Computed values

| crystal | space group | case | functional | remark | result |
|---|---|---|---|---|---|
| the reaction Al(CH3)3* + WOF4* → Al(CH3)3F* + WOF3* on W(110) | - | - | harmonic transition-state theory on rev-vdW-DF2 | this method missed its lab check on barriers; a pose with a barely broken bond is lower; further bonds break past the saddle | log10 of the backward rate constant in s⁻¹ (300 °C, per site at unit coverages) 5.3 |
| loss of one H atom from adsorbed Si2H6 to the Mo(321) surface, leaving SiH3SiH2* and H*, at a chlorine precoverage of 7.2 atoms per nm² | - | 1.11 nm² cell | harmonic transition-state theory on r2SCAN+rVV10//rev-vdW-DF2 | the same calculation in rev-vdW-DF2 missed its lab check on clean surfaces' barriers; the layer rearranges into a higher form than its reference, and a lower one may exist | log10 of the reaction probability per collision from the gas (300 °C, if the layer doesn't block it) 0.0 |
| bare C54-TiSi2(001) | - | surface Ti atom (bonded to 6 Si, and to C of the adsorbate; 0.1 Å below the adsorbate-free surface's top heavy atom; one of 2 alike) beside reacted CF (split into C (on Si and Ti) and F (on Ti)), coverage 0.64 per nm² | RPBE ΔSCF on r2SCAN+rVV10 geometries | its lab check passed, but had no case like this; the thin slab distorts; the surface is metastable, as it has a lower form; other products may be lower | core-level Ti 2p3/2 binding-energy shift (relative to the substrate's own line) 0.45 eV |
| the reaction SiHCl3* → SiHCl2* + Cl* on Co/Si-terminated CoSi(100) precovered with 3.4 CH2CHCH2 per nm² | - | 1.17 nm² cell | harmonic transition-state theory on optB88-vdW//rev-vdW-DF2 | the same calculation in rev-vdW-DF2 missed its lab check on clean surfaces' barriers; the barrier may be too high, as the path starts above the reactants' lowest state; the layer rearranges into a higher form than its reference, and a lower one may exist; the barrier may be too low, as DFT didn't follow the whole path | log10 of the reaction probability per collision from the gas (300 °C, if the layer doesn't block it) -4.3 |
| stack of α-In2Se3 (fourfold side down), α-In2Se3 (fourfold side up) and α-In2Se3 (fourfold side down) (bottom to top) in AbBcA CaBbC AbBcA stacking | - | sites lettered from the bottom, anions in capitals | optB86b-vdW | not checked against measurements; sensitive to the choice of valence shells | interlayer binding energy (per interface) 19.29 meV/Å² |
| reaction of SiH3OCH3 with H2 to form SiH4 and CH3OH in the gas phase | - | - | transition-state theory with Eckart tunneling on PW6B95-D3(BJ)//ωB97X-D3(BJ) | the same calculation in ωB97M-V missed its lab check on rates | log10 of the rate constant in cm³ molecule⁻¹ s⁻¹ (100 °C, high-pressure limit) -41.3; log10 of the rate constant in cm³ molecule⁻¹ s⁻¹ (200 °C, high-pressure limit) -35.2; log10 of the rate constant in cm³ molecule⁻¹ s⁻¹ (300 °C, high-pressure limit) -31.1; log10 of the rate constant in cm³ molecule⁻¹ s⁻¹ (400 °C, high-pressure limit) -28.2 |
| β-Ga2O3 | #12 | Hf-vacancy pair (Hf_Ga–V_O), on the Ga site with 6 O neighbours at a mean 2.00 Å and the O site with 3 Ga neighbours at a mean 1.87 Å, net spin 1 μB at charge +2 and 0 μB at charge +1, in a metastable form at charge +2 | r²SCAN | one charge is never the lowest (negative U); the pair isn't bound at some charges | mass-weighted displacement ΔQ between the charge states (+2/+1) 3.75 amu^½ Å; largest displacement of an atom between the charge states (+2/+1) 0.26 Å |
| freestanding (001)-oriented antipolar Pbca HfO2 thin film with a thickness of 6 cation layers | - | indexed on a 10.0 × 5.2 × 5.0 Å cell, at -3% biaxial strain, bare | r2SCAN on r2SCAN+rVV10 geometries | not checked against measurements; it may have no barrier to the lower form; only metastable | surface energy (mean of both faces, relative to the equally strained crystal) 1.97 J/m²; energy relative to the bulk monoclinic (P21/c) phase without strain 660.1 meV per cation; magnitude of the difference between its faces' vacuum levels 0.00 eV |
| Ge(100)-(2×1), with one H on each dimer atom | - | reaction Ge-H* + Ti(OiPr)4 → Ge-Ti(OiPr)3* + iPrOH (ligand exchange on a hydrogen-ended surface), 1.28 nm² cell | r2SCAN+rVV10 | not checked against measurements; the saddle may be that of another motion | overall barrier (largest rise from any state to a later one, desorption included) 0.95 eV |
| gaseous W(CO)4(thf) | - | name: tetracarbonyl(tetrahydrofuran)tungsten | ωB97M-V//ωB97X-D3(BJ) | - | C 2p share of the extra electron's orbital in the relaxed anion 41 %; W 5d share of the extra electron's orbital in the relaxed anion 24 %; O 2p share of the extra electron's orbital in the relaxed anion 16 %; W 6s share of the extra electron's orbital in the relaxed anion 4 %; C 2s share of the extra electron's orbital in the relaxed anion 4 %; share of the extra electron's orbital in the relaxed anion that lies outside the free atoms' occupied shells 10 % |
| niobium phosphide NbP | #109 | freestanding 0.66 nm thick membrane with (112) surface orientation, made, 6 atomic layers, unlike faces with the top one Nb-terminated, with 3.4 N atoms/nm² adsorbed in an ordered layer on the top face, 300 K, current along [1-10], by projection on atomic spheres | r²SCAN | magnetic here, unlike the bulk, perhaps spuriously; functionals differ widely on its moments | share of the ballistic conductance (layer 6 from the top, P) 3.7 % |
| Ru(0001) with one hcp-bound O atom per four top-layer Ru atoms (2×2 periodicity) | - | O atom (bonded to C, and to Ru of the surface; one of 3 alike) of intact adsorbed Cr(CO)6, coverage 0.99 per nm² | PBEsol ΔSCF on r2SCAN+rVV10 geometries | not checked against measurements; at best metastable, as a reacted form is lower | core-level O 1s binding-energy shift (relative to O bonded to C in gaseous Cr(CO)6, after adding the adsorbate-free surface's work function) -3.35 eV |
| LuAlSi | Cmcm | (010) top surface, current in that plane and perpendicular to [100], single crystal with fully diffuse surfaces | r2SCAN + a Boltzmann size-effect model | not checked against measurements; its bulk resistivity comes from a calculation that missed its lab check | thin-film resistivity at 295 K (5 nm thick) 21.0 μΩ cm; thin-film resistivity at 295 K (10 nm thick) 17.6 μΩ cm; thin-film resistivity at 295 K (20 nm thick) 15.6 μΩ cm |
| single Sn atom adsorbed on monolayer hexagonal BN | - | - | r2SCAN+rVV10 | - | distance to the nearest B atom (at the easiest hop's saddle) 3.15 Å; height above the clean surface's outermost atom (at the easiest hop's saddle) 3.01 Å; Bader charge (at the easiest hop's saddle) 0.02 e; magnitude of its Hirshfeld spin moment (at the easiest hop's saddle) 1.78 μB |
| Pt-Al compound PtAl2 | #225 | bound N–vacancy pair, with the vacancy on the Pt site, | RPBE on rescaled r2SCAN geometries | not checked against measurements; the lowest interstitial has a host atom off its site, which may take a high barrier to reach; in the undisturbed crystal it would dissolve less, bind to vacancies much more strongly and perhaps move faster | log10 of the vacancies per host atom needed to trap half of the N (100 °C) -23.7; log10 of the vacancies per host atom needed to trap half of the N (400 °C) -13.1; log10 of the vacancies per host atom needed to trap half of the N (800 °C) -8.2 |
| H-passivated Si0.5Ge0.5(100)-2×1 surface with one H atom per dimer atom | - | band of the antisymmetric Hf-N stretch of N bonded to two C and Hf (mixed with the rock of CH3 bonded to N; symmetric N-C stretch of CH3 bonded to N; 2 modes per cell) at the reacting site after the step Si-H* + Hf(NMe2)4 → Si-Hf(NMe2)3* + HNMe2, 1.2 nm² cell | r2SCAN+rVV10 | one random arrangement of the alloy; the product may have lower forms | harmonic wavenumber (intensity-weighted mean) 546 cm-1; harmonic wavenumber with D in place of H 485 cm-1 |
| reaction Rh(acac)(cod)* → Rh(cod)* + acac* on Rh(111) precovered with 15.9 Zn per nm² | - | 1.57 nm² cell, acac: acetylacetonate, cod: 1,5-cyclooctadiene | RPBE//rev-vdW-DF2 | the reactant is unbound in this method, so this means little | activation barrier from the adsorbed reactant 1.10 eV |
| non-crystalline As2Se3 | - | reaction As-As + HF → As-F + H-As of one molecule with one As-As bond, mean over 3 typical bonds | r2SCAN on r2SCAN+rVV10 geometries | barely checked against measurements; a learned potential made the glass; probably about 0.2 eV too low, to judge by coupled cluster on molecules; at some sites a higher saddle may lie on the way | transition-state energy (relative to the free gas and the empty glass) 1.60 eV; activation barrier (from the molecule's lowest state beside the bond) 1.74 eV |
| gallium nitride GaN | - | Au interstitial defect (Au_i), charge +2, spin 1/2, about Cs symmetry, nucleus: Ga with 4 N at 1.90 to 2.01 Å and 1 Ga at 2.73 Å, 5.69 Å from the atom with the most spin | DD-PBE0 on HSE06 geometries | the sign means little, as η is near 1 | quadrupole coupling eQVzz/h of ⁶⁹Ga -31.1 MHz |
| H_i near the SiO2/GaN(1-100) interface | - | 0.1 Å into the amorphous SiO2 from interface 1, bonded to 1 O at charge +1, bonded to 1 Si at charge -1, Fermi level at the VBM of GaN, against H2 molecules | HISS | one site in one model; its depth differs with its charge; not checked against measurements | formation energy (charge +1) -3.09 eV |
| sinoite (Si2N2O) | - | C-N pair (C_N–N_O), charge +2, C1 symmetry, local vibrational mode: the 2nd highest of 2, mainly a stretch of Si-N, in a phonon gap | r²SCAN | its lab check passed, but had no case like this; may lie within the host's longitudinal optical band | isotope shift of the harmonic wavenumber (¹⁵N in place of ¹⁴N at the defect's N) -12.9 cm-1; isotope shift of the harmonic wavenumber (¹³C in place of ¹²C at the defect's C) -1.7 cm-1; isotope shift of the harmonic wavenumber (³⁰Si in place of ²⁸Si at a Si 1.77 Å from the defect's N) -5.9 cm-1 |
| amorphous In-Zn mixed oxide with a molar In-to-Zn ratio of 1:2 | - | O atom (bonded to 2 In and 2 Zn; 3.47 Å from the defect) at an O vacancy (charge +2; the missing O was bonded to 2 In and 2 Zn; nearest metals Zn at 2.2 Å, In at 2.5 Å, In at 2.6 Å, Zn at 2.7 Å and Zn at 3.1 Å) | HSE06 on r2SCAN geometries | such values missed their lab check; a learned potential made the glass | quadrupole coupling C_Q of ¹⁷O -4.07 MHz |
| hafnium boride HfB2 | #191 | Na dopant on a Hf site (Na_Hf) | optB86b-vdW on r2SCAN geometries | not checked against measurements; may not be converged with the cell's size | solution energy (against bulk Na and bulk Hf) 3.96 eV |
| α-cristobalite SiO2(101) surface with a single-silanol density of 4.9 nm⁻² | - | reaction O-GaEt2* + O3 → O-GaEt(CH2CH2-OOOH)* (oxidant's insertion; following O-H* + GaEt3 → O-GaEt2* + C2H6; the grafted Ga is bonded to one O and one OH of the surface), 1.63 nm² cell | rev-vdW-DF2//r2SCAN+rVV10 | not checked against measurements; a higher saddle may lie on the way; a lower path may exist; an electron probably moves on adsorption; its electronic state is in doubt; one determinant describes ozone poorly; the surface has already gained unpaired spins | activation barrier (from the adsorbed state) 0.65 eV |